TiTa4 (space group R-3m) was studied in PBEsol+DMFT, where its largest long-lived d-shell local moment in the paramagnetic state equals 0.232 Bohr magnetons, its maximum instantaneous local moment of a d shell equals 1.619 Bohr magnetons and its quasiparticle mass renormalization equals 1.059.
Within PBEsol+DMFT, V2AlC MAX phase (space group P63/mmc) (-2% uniaxial strain along [11-20]) is found to have a largest long-lived d-shell local moment in the paramagnetic state of 0.161 Bohr magnetons, a maximum instantaneous local moment of a d shell of 1.786 Bohr magnetons and a quasiparticle mass renormalization of 1.218.
HfRh2Ga (space group I4/mmm) was studied in PBEsol+DMFT, where its largest long-lived d-shell local moment in the paramagnetic state equals 0.000 Bohr magnetons, its maximum instantaneous local moment of a d shell equals 1.204 Bohr magnetons and its quasiparticle mass renormalization equals 1.055.
Within PBEsol+DMFT, Zr4Ta3TiGe4 (space group I-42m) is found to have a largest long-lived d-shell local moment in the paramagnetic state of 0.169 Bohr magnetons, a maximum instantaneous local moment of a d shell of 1.605 Bohr magnetons and a quasiparticle mass renormalization of 1.034.
BaMn2Bi2 (space group I4/mmm) was studied in PBEsol+DMFT, where its largest long-lived d-shell local moment in the paramagnetic state equals 4.718 Bohr magnetons and its maximum instantaneous local moment of a d shell equals 4.750 Bohr magnetons.
TiS3 (space group Cmcm) (+0.75% biaxial strain in the (010) plane) was studied in PBEsol+DMFT, where its largest long-lived d-shell local moment in the paramagnetic state equals 0.038 Bohr magnetons and its maximum instantaneous local moment of a d shell equals 1.483 Bohr magnetons.
Within PBEsol+DMFT, CrPd2 (space group Fmmm) is found to have a largest long-lived d-shell local moment in the paramagnetic state of 4.062 Bohr magnetons and a maximum instantaneous local moment of a d shell of 4.194 Bohr magnetons.
Within PBEsol+DMFT, Mg2YCo2 (space group I4/mmm) is found to have a largest long-lived d-shell local moment in the paramagnetic state of 0.679 Bohr magnetons, a maximum instantaneous local moment of a d shell of 1.469 Bohr magnetons and a quasiparticle mass renormalization of 2.489.
Within PBEsol+DMFT, Co2PtNi (space group I4/mmm) ((100) in-plane biaxial strain of -3%) is found to have a largest long-lived d-shell local moment in the paramagnetic state of 1.254 Bohr magnetons, a maximum instantaneous local moment of a d shell of 1.774 Bohr magnetons and a quasiparticle mass renormalization of 2.962.
Within PBEsol+DMFT, BaTiP2 (space group R-3m) (constrained to the BaZrP2 lattice) is found to have a largest long-lived d-shell local moment in the paramagnetic state of 0.061 Bohr magnetons, a maximum instantaneous local moment of a d shell of 1.461 Bohr magnetons and a quasiparticle mass renormalization of 1.070.
Within PBEsol+DMFT, Ti3AuN (space group Pm-3m) ((001) in-plane biaxial strain of +3%) is found to have a largest long-lived d-shell local moment in the paramagnetic state of 0.327 Bohr magnetons, a maximum instantaneous local moment of a d shell of 1.609 Bohr magnetons and a quasiparticle mass renormalization of 1.413.
CoCu2Ag2 (space group P3m1) (pressurized to 16 GPa) was studied in PBEsol+DMFT, where its largest long-lived d-shell local moment in the paramagnetic state equals 1.342 Bohr magnetons, its maximum instantaneous local moment of a d shell equals 1.699 Bohr magnetons and its quasiparticle mass renormalization equals 4.466.
Within PBEsol+DMFT, Cs2MoOBr5 (space group I4mm) (+3% biaxial strain in the (001) plane, other dimensions held) is found to have a largest long-lived d-shell local moment in the paramagnetic state of 0.941 Bohr magnetons and a maximum instantaneous local moment of a d shell of 1.764 Bohr magnetons.
Within PBEsol+DMFT, TiMoTe4 (space group P-6m2) is found to have a largest long-lived d-shell local moment in the paramagnetic state of 0.100 Bohr magnetons, a maximum instantaneous local moment of a d shell of 1.803 Bohr magnetons and a quasiparticle mass renormalization of 1.114.
niobium digermanide (space group Fddd) was studied in PBEsol+DMFT, where its largest long-lived d-shell local moment in the paramagnetic state equals 0.069 Bohr magnetons, its maximum instantaneous local moment of a d shell equals 1.729 Bohr magnetons and its quasiparticle mass renormalization equals 1.077.
Ta4Mo (space group R-3m) was studied in PBEsol+DMFT, where its largest long-lived d-shell local moment in the paramagnetic state equals 0.059 Bohr magnetons, its maximum instantaneous local moment of a d shell equals 1.717 Bohr magnetons and its quasiparticle mass renormalization equals 1.015.